## AlB2N3 (space group P-6m2, no. 187)
PBE+D3(BJ) results
volume: 11 Å³ per atom

## RuBr3 (space group P63/mcm), +2.4% biaxial strain in the (0001) plane, other dimensions held
r2SCAN+rVV10 results
density of states within about 0.2 eV of the Fermi level: 0.721 states/eV per atom

## CoGdB4 (space group Pbam, no. 55)
PBE+U results
largest spin moment on one atom: 6.870 μB

## Au7Gd2CaSi4 (space group Pnnm, no. 58)
PBE+U results
energy of formation: -0.6 eV per atom

## YLa3O6 (space group R-3, no. 148)
MACE-MPA-0 (machine-learned potential) results
volume: 18 Å³ per atom

## GaScO3 (space group P63cm, no. 185)
SevenNet-l3i5 (machine-learned potential) results
elastic constant C44: 104.0 GPa
Poisson's ratio (Hill average): 0.308
longitudinal speed of sound in a polycrystal: 7.616 km/s
transverse speed of sound in a polycrystal: 4.009 km/s
elastic Debye temperature: 596.0 K

## GeSi5 (space group Pmma, no. 51), -0.8% [010] uniaxial strain
Tersoff (force field) results
energy relative to the unstrained cell: 0.578 meV/atom
uniaxial stress, positive in tension: -1.124 GPa

## PtCu2Co2 (space group R3m)
PET-OMat-S (machine-learned potential) results
volume: 13 Å³ per atom

## karelianite (V2O3), uniaxial ε_[0001] = +3%, ε⊥ = 0
DFT (PBE) results
mean distance to the nearest neighbour: 1.997 Å
shortest distance from O to its first shell of neighbours: 1.997 Å
longest distance from O to its first shell of neighbours: 2.056 Å

## Cr4TaC5 (space group R-3m, no. 166), nonmagnetic calculation
DFT (PBEsol) results
lattice constant a: 2.943 Å
lattice constant c: 35.02 Å
density: 8.515 g/cm³
mean distance to the nearest neighbour: 2.035 Å

## Cu (space group Cmcm, no. 63)
AM05 results
remark: doubtful: it includes the strain energy of another functional's geometry
energy relative to the P63/mmc structure: 163.8 meV/atom

## YSc2GaN4 (space group P4mm)
MACE-MPA-0 (machine-learned potential) results
remark: without LO-TO splitting
top optical phonon: 592 cm⁻¹

## Ga8Se7S (space group P3m1)
DFT (LDA) results
mean electron mass: 0.12 electron masses

## Fe2LaAs2 (space group P3221, no. 154)
DFT (PBE) results
largest spin moment on one atom: 1.730 μB

## Ga3In3P5As (space group P3m1, no. 156)
PET-MAD-S 1.6 (machine-learned potential) results
elastic constant C44: 31.68 GPa

## AlTi6SiC4 (space group P-6m2, no. 187), (0001) plane strained biaxially by +2%
DFT (PBEsol) results
volume: 12 Å³ per atom

## TiN, +0.75% [111] uniaxial strain
DFT (PBEsol) results
remark: without LO-TO splitting
top optical phonon: 533 cm⁻¹

## Pd2Cu2InSnBi2 (space group P3m1)
DFT (LDA) results
density of states within about 0.2 eV of the Fermi level: 0.347 states/eV per atom

## ordered SrHf0.5Ti0.5O3 (space group P4/mmm, no. 123)
DFT (PBEsol) results
density: 6.463 g/cm³
mean distance to the nearest neighbour: 2.137 Å
lattice constant a: 5.640 Å
lattice constant c: 4.019 Å
mean distance from the Hf site to its 6 nearest neighbours: 2.035 Å

## FeOCl (space group P2/c)
hybrid DFT (HSE06) results
largest spin moment on one atom: 4.111 μB

## ScBr2 (space group Fm-3m)
DFT (PBEsol) results
energy of formation: -1.4 eV per atom

## ordered Ta0.5Nb0.5O2 (space group Cmmm, no. 65), P = 6 GPa
DFT (PBEsol) results
longest distance from O to its first shell of neighbours: 2.059 Å
change in volume: -2.165 %

## ordered Mg0.4Zn0.6O (space group I-4m2, no. 119), +0.75% [001] uniaxial strain
DFT (LDA) results
mean electron mass: 0.23 electron masses

## Mo2NbCN2 (space group P-6m2, no. 187)
PET-OMat-S (machine-learned potential) results
volume: 11 Å³ per atom

## In2Ge2O5 (space group P-3m1, no. 164)
DFT (LDA) results
energy of formation: -1.2 eV per atom

## ordered Ga0.5Al0.5P (space group R3m, no. 160), (0001) plane strained biaxially by -1.5%
DFT (PBE) results
remark: doubtful
mean electronic relative permittivity: 11.82
long-wavelength refractive index (mean over directions): 3.438

## CrNaSe2 (space group R-3m, no. 166), -0.75% [1-100] uniaxial strain
DFT (LDA) results
largest spin moment on one atom: 3.308 μB
expt.: unstrained CrNaSe2 (R-3m): ordered moment = 2.36 μB (for Cr, powder neutron diffraction)

## anatase TiO2
DFT (PBEsol) results
lattice constant a: 3.770 Å
lattice constant c: 9.553 Å
density: 3.908 g/cm³
mean distance to the nearest neighbour: 1.928 Å
shortest distance from O to its first shell of neighbours: 1.928 Å
longest distance from O to its first shell of neighbours: 1.982 Å
expt.: a = 3.785, c = 9.513 Å (anatase, powder, diffraction database), density = 3.9 g/cm³ (anatase, theoretical density)

## GaB3N2Sb2 (space group P3m1, no. 156)
PET-OMat-S (machine-learned potential) results
remark: doubtful: it includes the strain energy of another functional's geometry
energy of formation: 0.3 eV per atom

## WAs2 (space group C2/m, no. 12), at the lattice parameters of NbAs2
DFT (PBEsol) results
density of states within about 0.2 eV of the Fermi level: 0.474 states/eV per atom

## BiTaK2O6 (space group Fm-3m, no. 225)
PBE+U results
lowest optical phonon at the zone centre (negative if imaginary): -113.7 cm⁻¹

## CdCl2 (space group R-3m, no. 166)
DFT (LDA) results
energy of formation: -1.5 eV per atom
expt.: formation enthalpy = -93.6 kcal/mol, or -1.35 eV/atom (CdCl2 type, 298 K)